Compound	Space group	System	Theory	Result
θ-dinickel silicide	-	XPS Si 2p signal, reference: silicon, in space group 227	r²SCAN	Fermi-level-referenced binding energy (BE) 99.56 eV; XPS binding energy shift 0.77 eV; initial-state core-level shift 1.00 eV; final-state contribution to the core-level shift -0.23 eV
CoGaGe	No. 129	XPS Ga 2p signal, reference: gallium, in space group 64	r²SCAN	Fermi-level-referenced binding energy (BE) 1116.37 eV; XPS binding energy shift -0.03 eV; initial-state core-level shift -0.16 eV; final-state contribution to the core-level shift 0.14 eV
YRh$_{2}$Ge$_{2}$	No. 139	XPS Y 3d5/2 signal	HSE06	Fermi-level-referenced binding energy (BE) 155.60 eV
MoRu$_{3}$	No. 187	XPS Mo 3d signal, reference: molybdenum, in space group 229	r²SCAN	Fermi-level-referenced binding energy (BE) 227.25 eV; XPS binding energy shift -0.65 eV; initial-state core-level shift -0.55 eV; final-state contribution to the core-level shift -0.11 eV
eta-Ti$_{4}$Ni$_{2}$O	-	XPS Ti 2p signal, reference: titanium, in space group 194	r²SCAN	Fermi-level-referenced binding energy (BE) 453.69 eV; XPS binding energy shift -0.11 eV; initial-state core-level shift 0.07 eV; final-state contribution to the core-level shift -0.18 eV
Ni$_{3}$Cu	No. 221	XPS Ni 2p signal, reference: NiAl, in space group 221	r²SCAN	Fermi-level-referenced binding energy (BE) 851.97 eV; XPS binding energy shift -0.83 eV; initial-state core-level shift -0.25 eV; final-state contribution to the core-level shift -0.58 eV
Ni3Sn	P63/mmc	Sn 3d core level, reference: white tin, in space group 141	r²SCAN	Fermi-level-referenced binding energy (BE) 484.95 eV; XPS binding energy shift 0.05 eV; initial-state core-level shift -0.22 eV; final-state contribution to the core-level shift 0.27 eV
chromium titanium aluminum carbide	No. 194	XPS Cr 2p signal, reference: chromium, in space group 229	r²SCAN	Fermi-level-referenced binding energy (BE) 573.72 eV; XPS binding energy shift -0.54 eV; initial-state core-level shift -0.52 eV; final-state contribution to the core-level shift -0.02 eV
CuAl2-type Zr$_{2}$Fe	-	XPS Fe 2p3/2 signal	HSE06	Fermi-level-referenced binding energy (BE) 705.40 eV
hexagonal tricobalt nitride	-	XPS Co 2p signal, reference: CoTe2, in space group 164	r²SCAN	Fermi-level-referenced binding energy (BE) 778.28 eV; XPS binding energy shift 0.22 eV; initial-state core-level shift 0.86 eV; final-state contribution to the core-level shift -0.63 eV
CrRh$_{3}$	No. 221	XPS Cr 2p signal, reference: chromium, in space group 229	r²SCAN	Fermi-level-referenced binding energy (BE) 574.95 eV; XPS binding energy shift 0.69 eV; initial-state core-level shift -0.72 eV; final-state contribution to the core-level shift 1.41 eV
Ti$_{3}$W	No. 225	XPS W 4f signal, reference: tungsten, in space group 229	r²SCAN	Fermi-level-referenced binding energy (BE) 30.10 eV; XPS binding energy shift -1.30 eV; initial-state core-level shift -1.09 eV; final-state contribution to the core-level shift -0.22 eV
antiperovskite Sr3SnO	Pm-3m	Sn 3d core level, reference: white tin, in space group 141	r²SCAN	Fermi-level-referenced binding energy (BE) 484.19 eV; XPS binding energy shift -0.71 eV; initial-state core-level shift -1.02 eV; final-state contribution to the core-level shift 0.31 eV
AgSbTe2	R-3m	Te 3d core level, reference: NiTe2, in space group 164	r²SCAN	Fermi-level-referenced binding energy (BE) 572.52 eV; XPS binding energy shift -0.10 eV; initial-state core-level shift -0.32 eV; final-state contribution to the core-level shift 0.22 eV
CsCl-type ScAg	-	XPS Sc 2p signal, reference: scandium, in space group 194	r²SCAN	Fermi-level-referenced binding energy (BE) 399.09 eV; XPS binding energy shift 0.79 eV; initial-state core-level shift 0.85 eV; final-state contribution to the core-level shift -0.06 eV
α-PdSn$_{2}$	-	XPS Pd 3d signal, reference: palladium, in space group 225	r²SCAN	Fermi-level-referenced binding energy (BE) 336.85 eV; XPS binding energy shift 1.77 eV; initial-state core-level shift 1.10 eV; final-state contribution to the core-level shift 0.67 eV
full-Heusler Co$_{2}$MnSi	-	XPS Si 2p signal, reference: silicon, in space group 227	r²SCAN	Fermi-level-referenced binding energy (BE) 99.39 eV; XPS binding energy shift 0.60 eV; initial-state core-level shift 0.69 eV; final-state contribution to the core-level shift -0.09 eV
La$_{2}$RuZn	No. 11	XPS Zn 2p3/2 signal	HSE06	Fermi-level-referenced binding energy (BE) 1018.42 eV
Ni$_{3}$PdSi$_{4}$	No. 11	XPS Ni 2p signal, reference: NiAl, in space group 221	r²SCAN	Fermi-level-referenced binding energy (BE) 853.51 eV; XPS binding energy shift 0.71 eV; initial-state core-level shift 0.70 eV; final-state contribution to the core-level shift 0.01 eV
Ca7Ni4Sn13	P4/m	Sn 3d core level, reference: white tin, in space group 141	r²SCAN	Fermi-level-referenced binding energy (BE) 484.67 eV; XPS binding energy shift -0.23 eV; initial-state core-level shift -0.29 eV; final-state contribution to the core-level shift 0.06 eV
Ag$_{2}$NiO$_{2}$	No. 166	XPS Ag 3d5/2 signal	r²SCAN+U	Fermi-level-referenced binding energy (BE) 367.64 eV
YNiCu$_{4}$	No. 187	XPS Cu 2p signal, reference: copper, in space group 225	r²SCAN	Fermi-level-referenced binding energy (BE) 932.92 eV; XPS binding energy shift 0.22 eV; initial-state core-level shift 0.39 eV; final-state contribution to the core-level shift -0.18 eV
orthorhombic copper germanium selenide	-	XPS Se 3d signal, reference: 2H-NbSe2, in space group 194	r²SCAN	Fermi-level-referenced binding energy (BE) 54.47 eV; XPS binding energy shift 1.37 eV; initial-state core-level shift 1.17 eV; final-state contribution to the core-level shift 0.21 eV
Hg$_{5}$Te$_{4}$S	No. 160	XPS S 2p signal, reference: 2H-TaS2, in space group 194	r²SCAN	Fermi-level-referenced binding energy (BE) 161.36 eV; XPS binding energy shift 0.55 eV; initial-state core-level shift 0.77 eV; final-state contribution to the core-level shift -0.23 eV
Ag$_{3}$SbSe$_{4}$	No. 121	XPS Ag 3d signal, reference: silver, in space group 225	r²SCAN	Fermi-level-referenced binding energy (BE) 367.47 eV; XPS binding energy shift -0.83 eV; initial-state core-level shift -1.32 eV; final-state contribution to the core-level shift 0.48 eV
BaIr$_{2}$O$_{6}$	No. 162	XPS Ba 3d signal, reference: barium, in space group 229	r²SCAN	Fermi-level-referenced binding energy (BE) 779.32 eV; XPS binding energy shift -1.18 eV; initial-state core-level shift -2.75 eV; final-state contribution to the core-level shift 1.57 eV
TiW$_{3}$N$_{4}$	No. 221	XPS Ti 2p signal, reference: titanium, in space group 194	r²SCAN	Fermi-level-referenced binding energy (BE) 454.86 eV; XPS binding energy shift 1.06 eV; initial-state core-level shift 1.29 eV; final-state contribution to the core-level shift -0.23 eV
NiIr$_{3}$	No. 139	XPS Ir 4f signal, reference: iridium, in space group 225	r²SCAN	Fermi-level-referenced binding energy (BE) 60.42 eV; XPS binding energy shift -0.38 eV; initial-state core-level shift -0.32 eV; final-state contribution to the core-level shift -0.06 eV
beta-tungsten monoboride	No. 63	XPS B 1s signal, reference: ZrB2, in space group 191	r²SCAN	Fermi-level-referenced binding energy (BE) 188.93 eV; XPS binding energy shift 1.03 eV; initial-state core-level shift 1.14 eV; final-state contribution to the core-level shift -0.11 eV
Mo$_{3}$Al$_{8}$	No. 12	XPS Mo 3d signal, reference: molybdenum, in space group 229	r²SCAN	Fermi-level-referenced binding energy (BE) 227.34 eV; XPS binding energy shift -0.56 eV; initial-state core-level shift -0.74 eV; final-state contribution to the core-level shift 0.18 eV
Sr$_{2}$Nb$_{5}$O$_{9}$	No. 123	XPS O 1s signal, reference: IrO2, in space group 136	r²SCAN	Fermi-level-referenced binding energy (BE) 531.07 eV; XPS binding energy shift 1.07 eV; initial-state core-level shift 0.38 eV; final-state contribution to the core-level shift 0.69 eV
AlTa$_{3}$N$_{4}$	No. 221	XPS Ta 4f signal, reference: tantalum, in space group 229	r²SCAN	Fermi-level-referenced binding energy (BE) 23.81 eV; XPS binding energy shift 2.21 eV; initial-state core-level shift 2.42 eV; final-state contribution to the core-level shift -0.21 eV